DFT results

the aqueous equilibrium [Ge(OH)6]²⁻ + C2H4O2 ⇌ [Ge(C2H3O2)(OH)5]²⁻ + H2O (ligand, in any protonation state: acetate) was studied in ωB97M-V/SMD//B3LYP-D4 with no outer waters (remark: not checked against measurements, and ωB97M-V/SMD's mean absolute error on binding constants is 8.1 log units), where its decimal logarithm of the equilibrium constant K at 25 °C equals 6.9 and its standard molar Gibbs energy of reaction at 25 °C equals -39.4 kJ mol⁻¹.
Within ωB97M-V/SMD//B3LYP-D4, the H3PO4-assisted Si(OH)3-NHSi(OH)3 + H2O reaction (aqueous Si–N cleavage, silicon nitride cluster model) (3 added explicit waters, c(etchant) = 1 mol/L, along the associative path) (remark: this method missed its lab check; ωB97M-V's Si-N barriers are far below those from measured etch rates) is found to have a gas-phase electronic energy term in the Gibbs free energy barrier ΔG‡ at 25 °C of -26.0 kJ mol⁻¹, an implicit-solvent correction to the activation free energy at 25 °C of -14.3 kJ mol⁻¹, a zero-point vibrational energy (ZPVE) contribution to the Gibbs energy of activation at 25 °C of 20.6 kJ mol⁻¹, a thermal enthalpy component of the free energy barrier at 25 °C of -6.6 kJ mol⁻¹ and an entropic component of the activation free energy (−TΔS, 25 °C) of 71.4 kJ mol⁻¹.
Within ωB97M-V//ωB97X-D3(BJ), the dissociative attachment process e + AsCl2 → Cl⁻ + AsCl in the gas phase (remark: not checked against measurements) is found to have a thermodynamic threshold energy at 0 K of -0.41 eV.
the gas-phase ion-pair formation e⁻ + RuH2(CO)4 → RuH2(CO)3⁻ + CO⁺ + e⁻ was studied in r²SCAN-D4//ωB97X-D3(BJ) (remark: not checked against measurements), where its thermodynamic threshold energy at 0 K equals 13.66 eV.
Within LAK ΔSCF on r²SCAN geometries, a Ga atom (with a share of the trapped electrons; neighbours O at 1.88, 1.94 and 1.97 Å; nearest metal Zn at 2.44 Å; 1.76 Å from the defect) at an O vacancy (charge 0; the missing O was bonded to 1 In, 1 Ga and 2 Zn; nearest metals Zn at 1.7 Å, Ga at 1.8 Å, Zn at 2.3 Å, In at 2.4 Å and Zn at 2.9 Å) in InGaZnO4 (amorphous, quench rate = 3 K/ps) (remark: not checked against measurements; a learned potential made the glass) is found to have a Ga 2p BE shift vs. mean Ga BE of the defect-free film of -0.20 eV.
the ligand-exchange equilibrium [Hf(OH)2(H2O)6]²⁺ + C5H8O2 ⇌ [Hf(C5H7O2)(OH)(H2O)4]²⁺ + 3 H2O in water (ligand, in any protonation state: acetylacetonate) was studied in PBE0-D3(BJ)/SMD//B3LYP-D4 with 12 explicit outer waters (remark: not checked against measurements, and ωB97M-V/SMD's mean absolute error on binding constants is 1.8 log units), where its decimal logarithm of the equilibrium constant K at 25 °C equals 12.5.
Within r2SCAN, hydrogen interstitial defect in a-In-Zn-O, In/Zn = 1/1 (charge state q = 0, hydrogen forming 1.63 and 1.87 Å bonds to Zn and a bond of 2.42 Å to In, with its nearest O at 2.20 Å) (remark: a learned potential made the glass) is found to have a net Bader charge of H of -0.28 e.
Within r2SCAN, Mo(Al) in alpha-aluminium fluoride (remark: the spin is unsure) is found to have a Mo local moment for q = +1 (PAW sphere) of 1.73 Bohr magnetons, a Mo local moment for q = 0 (PAW sphere) of 2.64 Bohr magnetons and a Mo local moment for q = -1 (PAW sphere) of 1.77 Bohr magnetons.